{"compound": "the gas-phase dissociation n-C4H10⁺ → nPr + CH3⁺", "system": "parent molecule: butane", "method": "ωB97M-V//ωB97X-D3(BJ)", "remark": "not checked against measurements", "dissociation energy at 0 K [eV]": 3.37}